Simulation summary

r²SCAN run on Cd5Zn2Se7 (space group R3m), Bi substituting for Se (site 3 of 7), 1 in 21 finished: substitution energy E_sub = 2.60 eV
r2SCAN+D3(BJ)+SOC run on trigonal Zr2Hf3Se6Te4 (space group #156), neutral selenium antisite on the tellurium site (site 1 of 4), 45 atoms/cell finished: D(E) averaged from about 0.4 eV below to about 0.4 eV above EF = 0.205 states/eV per atom
LAK run on monoclinic Al6WTi (space group #12), neutral aluminum vacancy (next to 8 Al, 3 Ti and 1 W), 24 atoms/cell finished: D(E) averaged from about 0.4 eV below to about 0.4 eV above EF = 0.354 states/eV per atom
MS-PBEl run on orthorhombic VTaO5 (space group #62), substitutional lead on the vanadium site, substitution level 1/4 finished: total spin moment ms of the cell = 1 μB, maximum atom-resolved spin moment = 0.642 μB
r²SCAN run on monoclinic Sn3Cu10Li2Y6Ge9 (space group #3), far configuration finished: unit-cell parameter a = 5.829 Å, lattice parameter b = 10.43 Å, c-axis lattice parameter = 9.215 Å, shortest Li–Li distance = 5.904 Å
PET-OMat-S (machine-learned potential) run on marcasite-type CoSe2 finished: formation energy per atom = -0.30 eV/atom; vs expt.: CoSe2 (Pa-3): formation enthalpy -105.5 kJ/mol, or -0.3645 eV/atom (298.15 K, selected mean of calorimetric and electrochemical cell values)
HSE06 run on trigonal NbHg2F6(10-10) slab (space group #162), d_slab = 8.7 Å (remark: doubtful: it includes the strain energy of another functional's geometry) finished: surface energy = 0.12 J/m^2
SOGGA run on La2TiIr3Si4 (space group P-4m2) finished: D(E) averaged from about 0.4 eV below to about 0.4 eV above EF = 0.657 states/eV per atom
PBEsol run on YSi3 (space group I4/mmm), V substituting for Y (site 2 of 2), 1 in 8 finished: D(E) averaged from about 0.4 eV below to about 0.4 eV above EF = 0.432 states/eV per atom, spin polarization ratio near the Fermi energy = 4.08 %, maximum atom-resolved spin moment = 1.449 μB
optB86b-vdW run on cubic Ru6Hf2B (space group #225), substitutional carbon on the boron site, substitution level 1/4 finished: D(E) averaged from about 0.4 eV below to about 0.4 eV above EF = 1.103 states/eV per atom
HSE06 run on tetragonal Ru3Nb2Ca (space group #123), substitutional tungsten on the niobium site, substitution level 1/8 finished: D(E) averaged from about 0.4 eV below to about 0.4 eV above EF = 0.484 states/eV per atom
PET-OMat-S (machine-learned potential) run on tetragonal PtNb4Ta5 (space group #123) finished: G_VRH = 33.07 GPa, Hill Young's modulus EH = 93.67 GPa, elastic modulus C11 = 236.2 GPa, elastic modulus C12 = 172.8 GPa, elastic modulus C13 = 152.3 GPa, elastic modulus C33 = 250.4 GPa